Simulation summary

With DFT-HSE06, we obtain for Mg on Si's site next to Sc on Si's site in 4H-SiC [P63mc] (in its lowest form at each charge) (remark: the spin is unsure; not checked against measurements) a thermodynamic transition level ε(0/-1) relative to the valence band maximum at a hydrostatic volumetric strain of -1.5% of 0.674 eV, a thermodynamic transition level ε(0/-1) relative to the valence band maximum at a hydrostatic volumetric strain of +1.5% of 0.683 eV, an ε(0/-1) − E<sub>VBM</sub> at -2% biaxial (001) strain of 0.688 eV, an ε(0/-1) − E<sub>VBM</sub> at +2% biaxial (001) strain of 0.532 eV, a Fermi level above E<sub>V</sub> at which the stable charge state changes between 0 and -1, for the lowest-energy defect orientation at -1% strain under uniaxial stress along [100] of 0.589 eV and a Fermi level above E<sub>V</sub> at which the stable charge state changes between 0 and -1, for the lowest-energy defect orientation at +1% strain under uniaxial stress along [100] of 0.606 eV.
Calculations on a Na-for-Mg substitution paired with a Na-for-Mg substitution in rock-salt MgO (in its lowest form at each charge) with DFT-HSE06 (remark: the supercell may bias an open shell's anisotropy; not checked against measurements) yield a thermodynamic transition level ε(0/-1) relative to the valence band maximum at a hydrostatic volumetric strain of -1.5% of 0.544 eV, a thermodynamic transition level ε(0/-1) relative to the valence band maximum at a hydrostatic volumetric strain of +1.5% of 0.551 eV, a charge transition level ε(0/-1) relative to the VBM at -2% biaxial strain in the (001) plane, most favorable defect orientation of 0.501 eV, a charge transition level ε(0/-1) relative to the VBM at +2% biaxial strain in the (001) plane, most favorable defect orientation of 0.532 eV, a Fermi level above E<sub>V</sub> at which the stable charge state changes between 0 and -1, for the lowest-energy defect orientation at -1% strain under uniaxial stress along [110] of 0.547 eV and a Fermi level above E<sub>V</sub> at which the stable charge state changes between 0 and -1, for the lowest-energy defect orientation at +1% strain under uniaxial stress along [110] of 0.528 eV.
With DFT-HSE06, we obtain for a La-for-Al substitution paired with a Si-for-Al substitution in α-Al<sub>2</sub>O<sub>3</sub> [R-3c] (in its lowest form at each charge) (remark: the pair may not be bound; the supercell may bias an open shell's anisotropy; not checked against measurements) a thermodynamic transition level ε(+2/+1) relative to the valence band maximum at a hydrostatic volumetric strain of -1.5% of 0.480 eV, a thermodynamic transition level ε(+2/+1) relative to the valence band maximum at a hydrostatic volumetric strain of +1.5% of 0.535 eV, an ε(+2/+1) − E<sub>VBM</sub> at -2% biaxial (001) strain of 0.517 eV, an ε(+2/+1) − E<sub>VBM</sub> at +2% biaxial (001) strain of 0.309 eV, a Fermi level above E<sub>V</sub> at which the stable charge state changes between +2 and +1, for the lowest-energy defect orientation at -1% strain under uniaxial stress along [100] of 0.530 eV and a Fermi level above E<sub>V</sub> at which the stable charge state changes between +2 and +1, for the lowest-energy defect orientation at +1% strain under uniaxial stress along [100] of 0.502 eV.
With DFT-HSE06, we obtain for Sr on Zr's site next to Ta on Zr's site in monoclinic ZrO2 [P21/c] (in its lowest form at each charge) (remark: the supercell may bias an open shell's anisotropy; not checked against measurements) a thermodynamic transition level ε(-1/-2) relative to the valence band maximum at a hydrostatic volumetric strain of -1.5% of 5.005 eV, a thermodynamic transition level ε(-1/-2) relative to the valence band maximum at a hydrostatic volumetric strain of +1.5% of 4.941 eV, an ε(-1/-2) − E<sub>VBM</sub> at -2% biaxial (001) strain of 5.160 eV, an ε(-1/-2) − E<sub>VBM</sub> at +2% biaxial (001) strain of 4.850 eV, a defect level E(-1/-2) − E<sub>v</sub>, uniaxially stressed along [100] to -1% strain of 5.007 eV and a defect level E(-1/-2) − E<sub>v</sub>, uniaxially stressed along [100] to +1% strain of 4.921 eV.
With DFT-HSE06, we obtain for an As substitutional paired with the C self-interstitial in cubic diamond (C) (in its lowest form at each charge) a thermodynamic transition level ε(0/-1) relative to the valence band maximum at a hydrostatic volumetric strain of -1.5% of 4.261 eV, a thermodynamic transition level ε(0/-1) relative to the valence band maximum at a hydrostatic volumetric strain of +1.5% of 4.237 eV, a charge transition level ε(0/-1) relative to the VBM at -2% biaxial strain in the (001) plane, most favorable defect orientation of 4.008 eV, a charge transition level ε(0/-1) relative to the VBM at +2% biaxial strain in the (001) plane, most favorable defect orientation of 3.909 eV, a Fermi level above E<sub>V</sub> at which the stable charge state changes between 0 and -1, for the lowest-energy defect orientation at -1% strain under uniaxial stress along [110] of 4.186 eV and a Fermi level above E<sub>V</sub> at which the stable charge state changes between 0 and -1, for the lowest-energy defect orientation at +1% strain under uniaxial stress along [110] of 4.157 eV.
With DFT-HSE06, we obtain for a Sn-for-Zn substitution in sphalerite ZnTe (in its lowest form at each charge) (remark: not checked against measurements) a thermodynamic transition level ε(+2/+1) relative to the valence band maximum at a hydrostatic volumetric strain of -1.5% of 0.721 eV, a thermodynamic transition level ε(+2/+1) relative to the valence band maximum at a hydrostatic volumetric strain of +1.5% of 0.723 eV, an ε(+2/+1) − E<sub>VBM</sub> at -2% biaxial (001) strain of 0.658 eV, an ε(+2/+1) − E<sub>VBM</sub> at +2% biaxial (001) strain of 0.623 eV, a defect level E(+2/+1) − E<sub>v</sub>, uniaxially stressed along [110] to -1% strain of 0.671 eV and a defect level E(+2/+1) − E<sub>v</sub>, uniaxially stressed along [110] to +1% strain of 0.695 eV.
Calculations on a Si-for-In substitution paired with a H interstitial in cubic InP [F-43m] (in its lowest form at each charge) with DFT-HSE06 (remark: the pair may not be bound) yield a thermodynamic transition level ε(+2/0) relative to the valence band maximum at a hydrostatic volumetric strain of -1.5% of 0.712 eV, a thermodynamic transition level ε(+2/0) relative to the valence band maximum at a hydrostatic volumetric strain of +1.5% of 0.802 eV, a charge transition level ε(+2/0) relative to the VBM at -2% biaxial strain in the (001) plane, most favorable defect orientation of 0.649 eV, a charge transition level ε(+2/0) relative to the VBM at +2% biaxial strain in the (001) plane, most favorable defect orientation of 0.717 eV, a Fermi level above E<sub>V</sub> at which the stable charge state changes between +2 and 0, for the lowest-energy defect orientation at -1% strain under uniaxial stress along [110] of 0.698 eV and a Fermi level above E<sub>V</sub> at which the stable charge state changes between +2 and 0, for the lowest-energy defect orientation at +1% strain under uniaxial stress along [110] of 0.758 eV.
Calculations on a Bi substitutional paired with a N interstitial in Si-I (in its lowest form at each charge) with DFT-HSE06 yield a thermodynamic transition level ε(+1/0) relative to the valence band maximum at a hydrostatic volumetric strain of -1.5% of 0.366 eV, a thermodynamic transition level ε(+1/0) relative to the valence band maximum at a hydrostatic volumetric strain of +1.5% of 0.349 eV, a charge transition level ε(+1/0) relative to the VBM at -2% biaxial strain in the (001) plane, most favorable defect orientation of 0.490 eV, a charge transition level ε(+1/0) relative to the VBM at +2% biaxial strain in the (001) plane, most favorable defect orientation of 0.256 eV, a Fermi level above E<sub>V</sub> at which the stable charge state changes between +1 and 0, for the lowest-energy defect orientation at -1% strain under uniaxial stress along [110] of 0.348 eV and a Fermi level above E<sub>V</sub> at which the stable charge state changes between +1 and 0, for the lowest-energy defect orientation at +1% strain under uniaxial stress along [110] of 0.309 eV.
With DFT-HSE06, we obtain for B on Ga's site next to Fe on Ga's site in wurtzite GaN [P63mc] (in its lowest form at each charge) (remark: not checked against measurements) a thermodynamic transition level ε(0/-1) relative to the valence band maximum at a hydrostatic volumetric strain of -1.5% of 2.613 eV, a thermodynamic transition level ε(0/-1) relative to the valence band maximum at a hydrostatic volumetric strain of +1.5% of 2.539 eV, an ε(0/-1) − E<sub>VBM</sub> at -2% biaxial (001) strain of 2.586 eV, an ε(0/-1) − E<sub>VBM</sub> at +2% biaxial (001) strain of 2.412 eV, a Fermi level above E<sub>V</sub> at which the stable charge state changes between 0 and -1, for the lowest-energy defect orientation at -1% strain under uniaxial stress along [100] of 2.531 eV and a Fermi level above E<sub>V</sub> at which the stable charge state changes between 0 and -1, for the lowest-energy defect orientation at +1% strain under uniaxial stress along [100] of 2.521 eV.
Calculations on a vacancy of O next to a vacancy of Si in Si2N2O [Cmc21] (in its lowest form at each charge) with DFT-HSE06 (remark: the spin is unsure; the supercell may bias an open shell's anisotropy; not checked against measurements) yield a thermodynamic transition level ε(0/-1) relative to the valence band maximum at a hydrostatic volumetric strain of -1.5% of 2.341 eV, a thermodynamic transition level ε(0/-1) relative to the valence band maximum at a hydrostatic volumetric strain of +1.5% of 2.247 eV, an ε(0/-1) − E<sub>VBM</sub> at -2% biaxial (001) strain of 2.538 eV, an ε(0/-1) − E<sub>VBM</sub> at +2% biaxial (001) strain of 2.127 eV, a defect level E(0/-1) − E<sub>v</sub>, uniaxially stressed along [100] to -1% strain of 2.305 eV and a defect level E(0/-1) − E<sub>v</sub>, uniaxially stressed along [100] to +1% strain of 2.275 eV.
Calculations on a S-for-O substitution paired with an O vacancy in monoclinic HfO<sub>2</sub> (in its lowest form at each charge) with DFT-HSE06 (remark: the supercell may bias an open shell's anisotropy; its two charges lie on unlike sites or axes; not checked against measurements) yield a thermodynamic transition level ε(+2/+1) relative to the valence band maximum at a hydrostatic volumetric strain of -1.5% of 4.215 eV, a thermodynamic transition level ε(+2/+1) relative to the valence band maximum at a hydrostatic volumetric strain of +1.5% of 4.425 eV, an ε(+2/+1) − E<sub>VBM</sub> at -2% biaxial (001) strain of 4.474 eV, an ε(+2/+1) − E<sub>VBM</sub> at +2% biaxial (001) strain of 4.271 eV, a defect level E(+2/+1) − E<sub>v</sub>, uniaxially stressed along [100] to -1% strain of 4.284 eV and a defect level E(+2/+1) − E<sub>v</sub>, uniaxially stressed along [100] to +1% strain of 4.358 eV.
With DFT-HSE06, we obtain for an Ir-for-Ga substitution in β-Ga<sub>2</sub>O<sub>3</sub> (in its lowest form at each charge) (remark: the supercell may bias an open shell's anisotropy; not checked against measurements) a thermodynamic transition level ε(+2/+1) relative to the valence band maximum at a hydrostatic volumetric strain of -1.5% of 1.057 eV, a thermodynamic transition level ε(+2/+1) relative to the valence band maximum at a hydrostatic volumetric strain of +1.5% of 1.078 eV, an ε(+2/+1) − E<sub>VBM</sub> at -2% biaxial (001) strain of 1.075 eV, an ε(+2/+1) − E<sub>VBM</sub> at +2% biaxial (001) strain of 0.978 eV, a defect level E(+2/+1) − E<sub>v</sub>, uniaxially stressed along [100] to -1% strain of 1.079 eV and a defect level E(+2/+1) − E<sub>v</sub>, uniaxially stressed along [100] to +1% strain of 1.055 eV.
Calculations on a Ge-for-Y substitution paired with a Si-for-Y substitution in cubic Y<sub>2</sub>O<sub>3</sub> [Ia-3] (in its lowest form at each charge) with DFT-HSE06 (remark: its two charges lie on unlike sites or axes; not checked against measurements) yield a thermodynamic transition level ε(0/-2) relative to the valence band maximum at a hydrostatic volumetric strain of -1.5% of 5.045 eV, a thermodynamic transition level ε(0/-2) relative to the valence band maximum at a hydrostatic volumetric strain of +1.5% of 4.867 eV, a charge transition level ε(0/-2) relative to the VBM at -2% biaxial strain in the (001) plane, most favorable defect orientation of 5.085 eV, a charge transition level ε(0/-2) relative to the VBM at +2% biaxial strain in the (001) plane, most favorable defect orientation of 4.797 eV, a Fermi level above E<sub>V</sub> at which the stable charge state changes between 0 and -2, for the lowest-energy defect orientation at -1% strain under uniaxial stress along [110] of 4.955 eV and a Fermi level above E<sub>V</sub> at which the stable charge state changes between 0 and -2, for the lowest-energy defect orientation at +1% strain under uniaxial stress along [110] of 4.892 eV.
Calculations on a Ge-for-Si substitution paired with a Li interstitial in quartz (SiO<sub>2</sub>) [P3<sub>2</sub>21] (in its lowest form at each charge) with DFT-HSE06 (remark: not checked against measurements) yield a thermodynamic transition level ε(+1/-1) relative to the valence band maximum at a hydrostatic volumetric strain of -1.5% of 5.287 eV, a thermodynamic transition level ε(+1/-1) relative to the valence band maximum at a hydrostatic volumetric strain of +1.5% of 5.195 eV, an ε(+1/-1) − E<sub>VBM</sub> at -2% biaxial (001) strain of 5.379 eV, an ε(+1/-1) − E<sub>VBM</sub> at +2% biaxial (001) strain of 5.112 eV, a Fermi level above E<sub>V</sub> at which the stable charge state changes between +1 and -1, for the lowest-energy defect orientation at -1% strain under uniaxial stress along [100] of 5.253 eV and a Fermi level above E<sub>V</sub> at which the stable charge state changes between +1 and -1, for the lowest-energy defect orientation at +1% strain under uniaxial stress along [100] of 5.185 eV.
With DFT-HSE06, we obtain for a Sc-for-Hf substitution paired with a H interstitial in ordered Hf<sub>0.5</sub>Zr<sub>0.5</sub>O<sub>2</sub> [Pc] (an ordered alloy, in its lowest form at each charge) (remark: not checked against measurements) a thermodynamic transition level ε(0/-2) relative to the valence band maximum at a hydrostatic volumetric strain of -1.5% of 4.256 eV, a thermodynamic transition level ε(0/-2) relative to the valence band maximum at a hydrostatic volumetric strain of +1.5% of 4.208 eV, an ε(0/-2) − E<sub>VBM</sub> at -2% biaxial (001) strain of 4.215 eV, an ε(0/-2) − E<sub>VBM</sub> at +2% biaxial (001) strain of 4.226 eV, a defect level E(0/-2) − E<sub>v</sub>, uniaxially stressed along [100] to -1% strain of 4.194 eV and a defect level E(0/-2) − E<sub>v</sub>, uniaxially stressed along [100] to +1% strain of 4.259 eV.
With DFT-HSE06, we obtain for a N-for-O substitution paired with Si on the Hf site in hafnon (HfSiO<sub>4</sub>) (in its lowest form at each charge) (remark: the supercell may bias an open shell's anisotropy; not checked against measurements) a thermodynamic transition level ε(+1/0) relative to the valence band maximum at a hydrostatic volumetric strain of -1.5% of 2.456 eV, an ε(+1/0) − E<sub>VBM</sub> at -2% biaxial (001) strain of 2.349 eV and a Fermi level above E<sub>V</sub> at which the stable charge state changes between +1 and 0, for the lowest-energy defect orientation at -1% strain under uniaxial stress along [100] of 2.432 eV.